| compound | space group | system | functional | remark | ΔE_f [eV] |
|---|---|---|---|---|---|
| HfZrSn2S8 | P2/m | neutral Cu interstitial, 24-atom cell, from the pure elements | rVV10 | - | -0.49 |
| Ir4La8Ba | P-1 | neutral N interstitial (N_i), 26-atom cell, from the pure elements | MACE-MPA-0 (machine-learned potential) | - | -1.51 |
| Cd6MgSe6Te | R3m | neutral Mg-on-Cd antisite (MgCd) (site 5 of 6), 42-atom cell, from the pure elements | SCAN | doubtful: it includes the strain energy of another functional's geometry | -1.45 |
| Cu4Ag3 | P1 | neutral Cu vacancy (VCu) (next to 5 Ag and 7 Cu), 35-atom cell, Cu-rich | WC | doubtful: it includes the strain energy of another functional's geometry | 1.18 |
| ZnCd5S3Se3 | R3 | neutral Se vacancy (VSe) (site 1 of 3), 24-atom cell, from the pure elements | vdW-DF-cx | - | 2.43 |
| Al3NiIr2Y3 | P31m | neutral Ir vacancy (VIr), 27-atom cell, from the pure elements | MS-B86bl | doubtful: it includes the strain energy of another functional's geometry | 1.72 |
| InZnRhZr | F-43m | neutral Zn vacancy (VZn), 32-atom cell, from the pure elements | SevenNet-0 (machine-learned potential) | - | 0.12 |
| Cd6S2SeTe3 | P3m1 | neutral Se-on-Te antisite (SeTe) (site 2 of 3), 36-atom cell, from the pure elements | SevenNet-l3i5 (machine-learned potential) | - | -0.39 |
| CuKH2 | C2/m | neutral K vacancy (VK), 32-atom cell, from the pure elements | rMS-RPBEl | doubtful: it includes the strain energy of another functional's geometry | 1.42 |
| pseudo-hollandite Cr5TlS8 | - | neutral S vacancy (VS) (site 1 of 4), 28-atom cell, from the pure elements | MACE-MPA-0 (machine-learned potential) | not the ground state | 2.34 |
| Cu3CaS3 | R-3 | neutral Cu-on-S antisite (CuS), 28-atom cell, from the pure elements | SevenNet-l3i5 (machine-learned potential) | - | 2.29 |
| Al6BP7 | R3m | neutral P vacancy (site 6 of 7), 42-atom cell, from the pure elements | HSE06 | doubtful: it includes the strain energy of another functional's geometry | 4.50 |
| Ga2Zn3Sr | P6/mmm | neutral Sr vacancy (VSr), 36-atom cell, from the pure elements | HSE06 | doubtful: it includes the strain energy of another functional's geometry | 1.95 |
| Rh2AsBi | P21/c | neutral As vacancy (VAs), 32-atom cell, from the pure elements | PBEsol | - | 2.66 |
| Mo2S2SeTe | P-6m2 | neutral Se-on-S antisite (site 2 of 2), 36-atom cell, from the pure elements | rVV10 | - | 0.45 |
| InBiZnS4 | Imma | neutral S vacancy (VS) (next to 1 Bi, 2 In and 1 Zn), 28-atom cell, from the pure elements | r2SCAN | - | 1.96 |
| Al4La | I4/mmm | neutral B interstitial (B_i), 25-atom cell, La-rich | LDA | doubtful: it includes the strain energy of another functional's geometry | 1.67 |
| Al2Cu9Sc | C2/m | neutral Al vacancy (VAl), 36-atom cell, from the pure elements | PBEsol | - | 2.06 |
| Al3In2As4Sb | I-4m2 | neutral Li interstitial (Li_i), 30-atom cell, from the pure elements | r2SCAN | - | 0.46 |
| Al3In4P5Sb2 | Cm | neutral Al vacancy (VAl) (site 3 of 3), 42-atom cell, from the pure elements | r2SCAN+D3(BJ) | doubtful | 3.42 |
| Zn7S6Se | Imm2 | neutral Se-on-S antisite (SeS) (site 2 of 3), 28-atom cell, from the pure elements | r2SCAN+D3(BJ) | - | 0.46 |
| In7AsSb6 | R3m | neutral In vacancy (site 7 of 7), 42-atom cell, from the pure elements | r2SCAN+D3(BJ) | doubtful: it includes the strain energy of another functional's geometry | 3.13 |
| Zn4AgCa2Ge3 | P-4m2 | neutral Ag-on-Zn antisite (AgZn) (site 3 of 3), 30-atom cell, from the pure elements | r2SCAN+D3(BJ)-ATM | - | 0.43 |
| AuAlS2 | P2/c | neutral Al-on-Au antisite, 32-atom cell, from the pure elements | r2SCAN+D3(BJ)-ATM | doubtful: it includes the strain energy of another functional's geometry | 0.67 |
| La4As2SbBi | P2/m | neutral La vacancy (VLa) (next to 3 As, 2 Bi and 1 Sb), 32-atom cell, from the pure elements | r2SCAN+SOC | doubtful: it includes the strain energy of another functional's geometry | 5.64 |
| Cu2Ge | P4/nmm | neutral Ge interstitial, 24-atom cell, Cu-rich | r2SCAN+D3(BJ)-ATM | doubtful: the cell, or its vacuum, may be too small for this result | 1.11 |
| GaTi4C2 | Cmcm | neutral Ti vacancy (VTi) (14-fold site), 42-atom cell, from the pure elements | MACE-MPA-0 (machine-learned potential) | - | 3.49 |
| TiV2Mn | Immm | neutral Ti-on-V antisite, 36-atom cell, from the pure elements | PET-OMat-S (machine-learned potential) | - | 0.17 |
| Sc2RhIn8 | P4/mmm | neutral In vacancy (site 1 of 3), 33-atom cell, from the pure elements | r2SCAN | doubtful: it includes the strain energy of another functional's geometry | 0.50 |
| InCu4Pd | F-43m | neutral Pd-on-In antisite (PdIn), 24-atom cell, from the pure elements | r2SCAN | - | 0.31 |
| ordered Mg0.2Zn0.8Se | I-4 | neutral Se vacancy (VSe) (next to 4 Zn), 30-atom cell, from the pure elements | LDA | doubtful: it includes the strain energy of another functional's geometry | 4.00 |
| Pd4ZrMg3 | P4/mmm | neutral Mg vacancy (VMg) (8-fold site), 32-atom cell, from the pure elements | mBEEF | doubtful: it includes the strain energy of another functional's geometry | 2.52 |